Calculated properties

According to HSE, the (100) face of Al2As3In (No. 36) (12.3 Å thick film) has a mean distance to the nearest neighbour of 2.465 Å, a distance between the film's outermost nuclei of 10.89 Å and a shortest distance between two atoms of 2.398 Å.
According to r²SCAN, the (11-20) surface of LuCuZnAs2 (P3m1) (4.0 Å film) has a mean distance to the nearest neighbour of 2.479 Å, a distance between the film's outermost nuclei of 2.508 Å and a shortest distance between two atoms of 2.418 Å.
At the r²SCAN level, the (010) face of ordered Ga0.5Al0.5N (No. 8) (4.7 Å thick film) shows a mean distance to the nearest neighbour of 1.839 Å, a distance between the film's outermost nuclei of 3.220 Å and a shortest distance between two atoms of 1.784 Å.
At the r²SCAN level, the (110) surface of Co3CuAl4 (P4/mmm) (10.0 Å film) shows a mean distance to the nearest neighbour of 2.423 Å, a distance between the film's outermost nuclei of 8.169 Å and a shortest distance between two atoms of 2.355 Å.
At the r²SCAN level, the (001) face of CsS2V (No. 15) (10.3 Å thick film) shows a mean distance to the nearest neighbour of 2.562 Å, a distance between the film's outermost nuclei of 9.533 Å and a shortest distance between two atoms of 2.130 Å.
At the GGA-PBEsol level, the (100) surface of CoPtPdNi (I-4m2) (5.6 Å film) shows a mean distance to the nearest neighbour of 2.548 Å, a distance between the film's outermost nuclei of 3.825 Å and a shortest distance between two atoms of 2.505 Å.
According to r²SCAN, the (001) face of Se2Ti (No. 227) (12.6 Å thick film) has a mean distance to the nearest neighbour of 2.492 Å, a distance between the film's outermost nuclei of 10.64 Å and a shortest distance between two atoms of 2.414 Å.
According to r²SCAN, the (001) face of CuRh (No. 141) (11.1 Å thick film) has a mean distance to the nearest neighbour of 2.598 Å, a distance between the film's outermost nuclei of 9.193 Å and a shortest distance between two atoms of 2.588 Å.
According to GGA-PBEsol, the (11-20) surface of Co3Pd3Ni (R3m) (6.5 Å film) has a mean distance to the nearest neighbour of 2.417 Å, a distance between the film's outermost nuclei of 5.439 Å and a shortest distance between two atoms of 2.285 Å.
According to GGA-PBEsol, the (010) surface of CaAuBiSe3 (P21/m) (6.0 Å film) has a mean distance to the nearest neighbour of 2.609 Å, a distance between the film's outermost nuclei of 5.482 Å and a shortest distance between two atoms of 2.413 Å.
According to r²SCAN, the (110) surface of TiNb2CN2 (I4/mmm) (4.3 Å film) has a mean distance to the nearest neighbour of 2.120 Å, a distance between the film's outermost nuclei of 2.397 Å and a shortest distance between two atoms of 2.105 Å.
At the HSE level, the (010) surface of BaMo2F8 (Immm) (4.2 Å film) (remark: not the ground state) shows a mean distance to the nearest neighbour of 2.113 Å, a distance between the film's outermost nuclei of 2.497 Å and a shortest distance between two atoms of 2.019 Å.
At the r²SCAN level, the (001) face of GaGe2Pd8 (No. 71) (5.8 Å thick film) shows a mean distance to the nearest neighbour of 2.524 Å, a distance between the film's outermost nuclei of 4.104 Å and a shortest distance between two atoms of 2.484 Å.
According to r²SCAN, the (10-11) face of Mg3Zr2 (No. 166) (11.0 Å thick film) has a mean distance to the nearest neighbour of 3.051 Å, a distance between the film's outermost nuclei of 10.38 Å and a shortest distance between two atoms of 2.938 Å.
At the r²SCAN level, the (110) face of AuCaLaZn (No. 216) (10.3 Å thick film) shows a mean distance to the nearest neighbour of 3.032 Å, a distance between the film's outermost nuclei of 8.038 Å and a shortest distance between two atoms of 2.934 Å.
According to r²SCAN, the (001) face of La3PSe2 (No. 71) (6.4 Å thick film) has a mean distance to the nearest neighbour of 2.961 Å, a distance between the film's outermost nuclei of 4.410 Å and a shortest distance between two atoms of 2.870 Å.
According to r²SCAN, the (100) surface of VO (P4/nmm) (4.2 Å film) has a mean distance to the nearest neighbour of 1.860 Å, a distance between the film's outermost nuclei of 2.791 Å and a shortest distance between two atoms of 1.833 Å.
At the HSE level, the (100) face of CaNO2Ta (No. 140) (8.1 Å thick film) shows a mean distance to the nearest neighbour of 2.034 Å, a distance between the film's outermost nuclei of 7.239 Å and a shortest distance between two atoms of 1.838 Å.
According to r²SCAN, the (110) face of CoFe2NiPt2 (No. 99) (5.6 Å thick film) has a mean distance to the nearest neighbour of 2.518 Å, a distance between the film's outermost nuclei of 3.845 Å and a shortest distance between two atoms of 2.366 Å.
At the GGA-PBEsol level, the (101) face of Sc3Y4 (No. 139) (10.2 Å thick film) shows a mean distance to the nearest neighbour of 3.215 Å, a distance between the film's outermost nuclei of 9.730 Å and a shortest distance between two atoms of 3.048 Å.
According to HSE, the (010) surface of MgZn3S4 (Cm) (3.8 Å film) has a mean distance to the nearest neighbour of 2.272 Å, a distance between the film's outermost nuclei of 2.499 Å and a shortest distance between two atoms of 2.255 Å.
According to r²SCAN, the (110) surface of Mg3Y4Ru2 (P2/m) (6.8 Å film) has a mean distance to the nearest neighbour of 2.639 Å, a distance between the film's outermost nuclei of 6.638 Å and a shortest distance between two atoms of 2.466 Å.
At the r²SCAN level, the (100) face of IrMgZn2 (No. 139) (5.7 Å thick film) shows a mean distance to the nearest neighbour of 2.650 Å, a distance between the film's outermost nuclei of 3.899 Å and a shortest distance between two atoms of 2.613 Å.
According to HSE, the (11-20) face of Cd2CsP2Rb (No. 164) (4.4 Å thick film) has a mean distance to the nearest neighbour of 2.713 Å, a distance between the film's outermost nuclei of 6.644 Å and a shortest distance between two atoms of 2.411 Å.
At the GGA-PBEsol level, a (001) film of TiRh (about 8 Å thick, with Ir for the outermost Rh) shows a mean distance to the nearest neighbour of 2.542 Å, a height between the outermost atoms of 6.631 Å and a distance from a replaced site to the nearest atom of the rest of the film of 2.493 Å.
According to r²SCAN+D3(BJ), a sheet of Bi4Sb2SeTe8 (No. 8) (number of layers: 2) has a mean distance to the nearest neighbour of 3.008 Å, a height between the outermost atoms of 18.06 Å and a mean spacing of the layers of 10.45 Å.
According to GGA-PBEsol, a (110) film of CuGaY2 (≈7 Å thick, Ga → Au substitution at the outermost Ga sites) has a mean distance to the nearest neighbour of 2.913 Å, a height between the outermost atoms of 4.899 Å and a distance from a replaced site to the nearest atom of the rest of the film of 2.888 Å.
At the GGA-PBEsol level, a (110) film of VIrCuGa (about 10 Å thick, with Au for the outermost Cu) shows a mean distance to the nearest neighbour of 2.491 Å, a height between the outermost atoms of 9.712 Å and a distance from a replaced site to the nearest atom of the rest of the film of 2.647 Å.
According to r²SCAN, the (110) face of Al4Cu2Ti3 (No. 12) (11.2 Å thick film) has a mean distance to the nearest neighbour of 2.504 Å, a distance between the film's outermost nuclei of 9.916 Å and a shortest distance between two atoms of 2.388 Å.
At the r²SCAN level, the (001) surface of LaIrIn2 (Cmcm) (8.1 Å film) shows a mean distance to the nearest neighbour of 2.799 Å, a distance between the film's outermost nuclei of 7.049 Å and a shortest distance between two atoms of 2.755 Å.
At the HSE level, the (001) face of S2Zr (No. 227) (7.7 Å thick film) shows a mean distance to the nearest neighbour of 2.478 Å, a distance between the film's outermost nuclei of 5.607 Å and a shortest distance between two atoms of 2.440 Å.
At the r²SCAN level, the (110) face of GaMnNiRu (No. 216) (4.1 Å thick film) shows a mean distance to the nearest neighbour of 2.485 Å, a distance between the film's outermost nuclei of 2.375 Å and a shortest distance between two atoms of 2.470 Å.